DFT results

We ran r2SCAN+rVV10 shifted to the HSE06 gap on La5InTe8 [I-4] and found that its computed offset of the absorption onset above the band gap is 0.60 eV, its direct optical absorption onset E_onset at 10 μm⁻¹ is 1.85 eV, its direct absorption coefficient at 589 nm is 8.3 per μm and its η_max of an ideal 0.5 μm thick solar cell (direct transitions only) is 17.7 %.
We ran r2SCAN on Zr4BiSbP2 [P-6m2] and found that its occupation n_4d per Zr atom is 3.2, its barycentre of the filled part of the Zr 4d band referenced to the Fermi energy is -2.62 eV, its occupation n_6s per Bi atom is 1.6, its barycentre of the filled part of the Bi 6s band referenced to the Fermi energy is -11.12 eV, its occupation n_6p per Bi atom is 3.6 and its barycentre of the filled part of the Bi 6p band referenced to the Fermi energy is -2.71 eV.
We ran r2SCAN+rVV10 on thallium magnesium uranium selenide (Tl₃Mg₂USe₆) [C2/m] and found that its E_form is -1.08 eV atom⁻¹.
When silver chromium sulfide (AgCrS₂) [R3m] is calculated with r2SCAN, the E_form is -0.73 eV atom⁻¹.
When potassium chromium titanium telluride (K₂Cr₂TiTe₆) [C2/m] is calculated with r2SCAN+rVV10, the magnetic moment is 0.55 μB per atom.
When Zr₅CuZn₄ intermetallic [P4/mmm] is calculated with r2SCAN, the imaginary part of the interband dielectric function at 3 eV is 15 and the imaginary part of the interband dielectric function at 5 eV is 7.2.
We ran r2SCAN on B2 Mg5 O10 Ti1 [Pmc2₁] and found that its electron DOS effective mass is 11 m0, its effective density of states in the conduction band at room temperature is 9e+20 per cm³, its energy separation to the next conduction band is 0.00 eV, its effective mass (holes) is 2.3 m0, its density-of-states mass md* for holes is 6.3 m0 and its Nv at room temperature is 4e+20 per cm³.
We ran r2SCAN on C1 K1 N5 O2 [P2₁/c] and found that its G-modulus is 5.2 GPa, its elastic modulus is 14.0 GPa, its negative ratio of transverse to axial strain is 0.34, its density ρ is 2.01 g/cc, its B is 13.3 GPa and its elastic anisotropy (universal index) is 4.7.
We ran r2SCAN on CaZn₅Al₇ intermetallic [Imm2] and found that its DOS at the Fermi level is 0.37 per eV per atom.
We ran r2SCAN on cobalt germanide (CoGe) [P6₃/mmc] and found that its lightness (L*) is 73, its CIE a* is 2, its b* is 9 and its CIELAB chroma is 9.
We ran r2SCAN + spin-orbit coupling on C₂₆H₂₆Br₂N₄O₂ [P1̄] and found that its band gap Eg including spin-orbit coupling (r2SCAN) is 1.29 eV.
We ran r2SCAN+rVV10 on C7H4CuN4O3 [P-1] and found that its Cu local moment is 0.72 μ_B.
We ran r2SCAN+rVV10 on thallium cerium silver sulfide (TlCeAgS₃) [Cmcm] and found that its principal EFG component Vzz at the Tl site is -5.02 ×10²¹ V/m², its thallium electric field gradient (EFG) asymmetry parameter is 0.63, its principal EFG component Vzz at the Ag site is -6.13 ×10²¹ V/m² and its silver electric field gradient (EFG) asymmetry parameter is 0.07.
When KLa2NbO6 [C2/m] is calculated with r2SCAN, the occupation n_3p per K atom is 5.9, the occupied K 3p band centre relative to the VBM is -12.00 eV, the occupation n_5d per La atom is 1.1, the occupied La 5d band centre relative to the VBM is -2.02 eV, the occupation n_4f per La atom is 0.2 and the occupied La 4f band centre relative to the VBM is -0.98 eV.
We ran r2SCAN on sodium lithium ruthenium oxide (NaLi₂Ru₆O₁₂) [P6̄] and found that its normalized volume derivative of the magnetic moment, (V/M)(dM/dV) is 0.89 and its B is 176 GPa.
When yttrium osmium germanide (Y₃Os₄Ge₁₃) [Pm3̄n] is calculated with r2SCAN, the average Bader volume of Y is 15.1 Å³, the average Bader volume of Os is 20.7 Å³ and the average Bader volume of Ge is 18.5 Å³.
When bismuth copper platinum oxide (Bi₂CuPtO₆) [P2₁/c] is calculated with r2SCAN, the absolute value of the spin moment μS at the Cu site (SOC included) is 0.59 μ_B.
When yttrium gallium germanide (Y₃Ga₃Ge₂) [Cmcm] is calculated with r2SCAN, the optical absorption per unit volume of a small spherical particle in water between 400 and 700 nm is 13 μm²/μm³ and the optical absorption per unit volume of a small spherical particle in water between 700 and 1350 nm is 5.7 μm²/μm³.
When ordered In₀.₅Al₀.₅Cl₂ [Pnma] is calculated with HSE06, the computed direct gap Eg^dir is 4.90 eV and the computed band gap including spin-orbit coupling is 4.80 eV.
When Mg2Au3Bi [P4/mmm] is calculated with r2SCAN, the mean atomic volume is 19.8 Å3/atom.
We ran r2SCAN+rVV10 shifted to the HSE06 gap on rubidium strontium chloride (Rb₂SrCl₄) [Pbam] and found that its real part of the refractive index for E ∥ a at 589 nm is 1.60, its real part of the refractive index for E ∥ b at 589 nm is 1.59 and its real part of the refractive index for E ∥ c at 589 nm is 1.60.
We ran r2SCAN+U on B2 O6 Pu1 Sr1 [R3̄] and found that its first-neighbor distance r(B–O) is 1.38 Å, its first-neighbor distance r(Pu–O) is 2.25 Å and its first-neighbor distance r(Sr–O) is 2.54 Å.
When Pd₈CuBi₂ intermetallic [C2/m] is calculated with r2SCAN, the lightness (L*) is 81, the CIE a* is 1, the b* is 5 and the CIELAB chroma is 6.
When hafnium manganese silicide (Hf₂MnSi₂) [P4/mbm] is calculated with r2SCAN, the bare Drude plasma energy is 3.00 eV, the smallest principal value of unscreened ħω_p is 2.65 eV, the energy of the lowest plasmon mode is 18.88 eV, the solar absorptivity of the opaque material is 48 %, the visible transmittance T_vis at a film thickness of 10 nm is 27 % and the hyperbolic spectral bandwidth Δ(ħω) is 0.00 eV.
We ran r2SCAN on lithium aluminum fluoride (Li₂AlF₆) [P4₂/mnm] and found that its magnetic moment is 0.11 μB per atom.
When cesium lithium titanium antimonide (Cs₂LiTiSb₂) [Ibam] is calculated with HSE06, the computed Eg is 1.34 eV.
When Mg₃PdPt₁₂ intermetallic [P4/mmm] is calculated with r2SCAN, the G-modulus is 84.9 GPa, the elastic modulus is 225 GPa, the negative ratio of transverse to axial strain is 0.33, the density ρ is 17.3 g/cc, the B is 217 GPa and the elastic anisotropy (universal index) is 0.42.
When YI3 [R-3] is calculated with r2SCAN+rVV10 shifted to the HSE06 gap, the long-wavelength refractive index is 2.09, the high-frequency dielectric constant is 4.36, the index of refraction at 589 nm is 2.18, the static electronic birefringence is 0.025, the optical birefringence at 589 nm is 0.033 and the V-number is 15.
We ran r2SCAN on Ag2 H1 Na3 O14 P4 [P1̄] and found that its average Bader volume of Na is 8.7 Å³, its average Bader volume of Ag is 17.3 Å³, its average Bader volume of H is 1.1 Å³, its average Bader volume of P is 2.9 Å³ and its average Bader volume of O is 16.4 Å³.
We ran r2SCAN on nickel phosphide (NiP₄) [C2/m] and found that its plasma frequency is 5.16 eV, its Fermi-surface rms average of vF is 5.53 ×10⁵ m/s, its λ × ρ0 is 10.9 ×10⁻¹⁶ Ω m², its lowest plasma frequency ωp is 4.08 eV, its maximum plasma frequency is 5.66 eV and its electrical resistivity times electron mean free path (ρ·λ) for transport along the best axis is 9.32 ×10⁻¹⁶ Ω m².
We ran r2SCAN on cobalt ruthenium selenide (Co₈RuSe₈) [Fm3̄m] and found that its E_form is -0.23 eV atom⁻¹.
When Sr₆In₅Al intermetallic [Cmmm] is calculated with r2SCAN, the real part ε1 of the complex permittivity for 633 nm light is -8.1 and the imaginary part of the dielectric function at 633 nm is 10.